First-principles data

Task: estimate the r2SCAN result for TiMo2In (P4/nmm).
Answer: heat of formation -0.07 eV per atom

Q: What does r2SCAN give for ordered Zr₀.₅Ti₀.₅Mn (Fm3̄m, #225)?
A: The V/N is 16.8 Å³ per atom.

Task: estimate the r2SCAN+rVV10 result for nickel aluminum antimonide (NiAlSb) (P2₁/m, #11).
Answer: heat of formation -0.42 eV per atom

Task: estimate the r2SCAN+rVV10 result for GaGeF₇ (Imma, #74).
Answer: calculated electronic band gap 5.79 eV

Task: estimate the r2SCAN+rVV10 result for bismuth ruthenium oxide (Bi₂RuO₇) (P4mm, #99).
Answer: V/N 17.4 Å³ per atom

Task: estimate the r2SCAN result for Ti₇TaFe₈ intermetallic (Pm3̄m, #221) (remark: the magnetic order is undecided).
Answer: site magnetic moment (max.) 0.86 μB, μ_0M 0.06 T and magnitude of the spin polarization at the Fermi level 65 %

Task: estimate the diffusion Monte Carlo on cohesion (with LDA's fixed nodes, against r2SCAN) result for BaC₃P₃O₉NH₁₀ (P1̄, #2).
Answer: cohesive energy correction ΔE_coh from diffusion quantum Monte Carlo 0.00 eV per atom

Q: What does PBEsol+DMFT at 600 K with a fixed double counting give for L21 ScCo₂Sn (double counting: fixed, bands: pbesol, kelvin: 600)?
A: The proportion of states on the magnetic ions at the poorer edge of the DMFT band gap, defined as 0 if the gap is absent or set by a broad band is 0.00 %.